First-principles data

Al3PAsSb [P3m1], at the lattice parameters of Ga3PAsSb by LAK → calculated band-gap energy 1.17 eV
SiGe [R-3m] by LDA → polycrystalline shear modulus in the Voigt-Reuss-Hill approximation 61.58 GPa, Hill-averaged Young's modulus 148.9 GPa, elastic stiffness constant C11 175.6 GPa, elastic stiffness constant C12 45.43 GPa, elastic stiffness constant C13 35.59 GPa